Y4Bi3Te [No. 139]; r²SCAN; minimum plasma energy ħω_p over all directions: 3.32 eV; free-carrier plasma frequency along the direction where it is highest: 3.39 eV; a-axis plasma energy ħω_p: 3.39 eV; b-axis plasma frequency: 3.39 eV; plasma frequency for light polarized along c: 3.32 eV; root mean square Fermi velocity: 7.21 10⁵ m/s
Hf2Zr2C3O [No. 166]; r²SCAN; minimum plasma energy ħω_p over all directions: 4.36 eV; free-carrier plasma frequency along the direction where it is highest: 4.84 eV; a-axis plasma energy ħω_p: 4.36 eV; b-axis plasma frequency: 4.36 eV; plasma frequency for light polarized along c: 4.84 eV; root mean square Fermi velocity: 5.63 10⁵ m/s
C15 ScIr2 [No. 227]; r²SCAN; minimum plasma energy ħω_p over all directions: 2.79 eV; free-carrier plasma frequency along the direction where it is highest: 2.79 eV; a-axis plasma energy ħω_p: 2.79 eV; b-axis plasma frequency: 2.79 eV; plasma frequency for light polarized along c: 2.79 eV; root mean square Fermi velocity: 2.72 10⁵ m/s
WRh5 [No. 189]; r²SCAN; minimum plasma energy ħω_p over all directions: 4.61 eV; free-carrier plasma frequency along the direction where it is highest: 6.01 eV; a-axis plasma energy ħω_p: 4.61 eV; b-axis plasma frequency: 4.61 eV; plasma frequency for light polarized along c: 6.01 eV; root mean square Fermi velocity: 3.87 10⁵ m/s